RbScZnCl6 (P312) by SevenNet-l3i5+D3(BJ) (machine-learned potential) -> VRH shear modulus G 7.34 GPa, isotropic Young's modulus in the Voigt–Reuss–Hill (VRH) scheme 19.60 GPa, C11 41.87 GPa, C12 21.24 GPa, C13 15.39 GPa, C33 17.11 GPa
Cd1 In6 Y3 Zn2 (C2/m, no. 12) by MACE-MPA-0 (machine-learned potential) -> VRH shear modulus G 34.06 GPa, isotropic Young's modulus in the Voigt–Reuss–Hill (VRH) scheme 84.77 GPa, highest phonon frequency at q = 0 for the cell used in the calculation 167.2 cm-1, mixing enthalpy with respect to P4/mmm YZnIn2 and P4/mmm YCdIn2 2.365 meV/atom, ν_VRH 0.244, isotropic aggregate VP 3.789 km/s
Al1 Cu1 Nb1 Ru1 (F-43m, no. 216) by SevenNet-l3i5 (machine-learned potential) -> VRH shear modulus G 25.83 GPa, isotropic Young's modulus in the Voigt–Reuss–Hill (VRH) scheme 74.61 GPa, ν_VRH 0.444
TiCr2CN2 (P3m1) by HSE06 (remark: doubtful) -> VRH shear modulus G 202.7 GPa, isotropic Young's modulus in the Voigt–Reuss–Hill (VRH) scheme 497.3 GPa, C11 545.2 GPa, C12 194.0 GPa, C13 97.68 GPa, C33 892.1 GPa
Cu2 Ga1 S4 Sc1 (I-42m, no. 121) by MACE-MPA-0 (machine-learned potential) -> VRH shear modulus G 19.57 GPa, isotropic Young's modulus in the Voigt–Reuss–Hill (VRH) scheme 53.67 GPa, C11 88.46 GPa, C12 70.64 GPa, C13 58.47 GPa, C33 79.26 GPa
Al6 Ga1 Sb7 (R3m, no. 160) by PET-OMat-S (machine-learned potential) -> VRH shear modulus G 27.96 GPa, isotropic Young's modulus in the Voigt–Reuss–Hill (VRH) scheme 70.38 GPa, C11 90.87 GPa, C12 30.25 GPa, C13 24.62 GPa, C33 96.84 GPa
Cs1 K1 Se1 (P42/mmc, no. 131) by PET-OMat-S (machine-learned potential) -> VRH shear modulus G 3.93 GPa, isotropic Young's modulus in the Voigt–Reuss–Hill (VRH) scheme 10.78 GPa, C11 21.30 GPa, C12 12.25 GPa, C13 8.49 GPa, C33 24.06 GPa
La4Pd3PtBi4 (P-43m) by r²SCAN -> VRH shear modulus G 34.73 GPa, isotropic Young's modulus in the Voigt–Reuss–Hill (VRH) scheme 90.63 GPa, C11 136.6 GPa, C12 47.84 GPa, C44 29.44 GPa, ν_VRH 0.305
Nb1 Re2 V1 (Fm-3m, no. 225) by MACE-MPA-0 (machine-learned potential) -> VRH shear modulus G 129.6 GPa, isotropic Young's modulus in the Voigt–Reuss–Hill (VRH) scheme 342.8 GPa, C11 562.3 GPa, C12 200.6 GPa, C44 103.5 GPa, ν_VRH 0.322
Ti2 Zn1 (P-62m, no. 189) by PET-OMat-S (machine-learned potential) (remark: doubtful: the cell is unstable against strain in DFT) -> VRH shear modulus G 23.59 GPa, isotropic Young's modulus in the Voigt–Reuss–Hill (VRH) scheme 65.51 GPa, C11 110.8 GPa, C12 84.98 GPa, C13 85.77 GPa, C33 160.4 GPa
Cd2Al2SiGeN6 (P1) by SevenNet-l3i5 (machine-learned potential) -> VRH shear modulus G 83.08 GPa, isotropic Young's modulus in the Voigt–Reuss–Hill (VRH) scheme 214.0 GPa, highest phonon frequency at q = 0 for the cell used in the calculation 829.9 cm-1, mixing enthalpy with respect to P21 CdAlSiN3 and P21 CdAlGeN3 2.490 meV/atom, ν_VRH 0.288, isotropic aggregate VP 7.237 km/s
As1 Ta1 (I41md, no. 109) by GGA-PBEsol -> VRH shear modulus G 99.66 GPa, isotropic Young's modulus in the Voigt–Reuss–Hill (VRH) scheme 254.7 GPa, C11 307.8 GPa, C12 168.8 GPa, C13 132.5 GPa, C33 255.9 GPa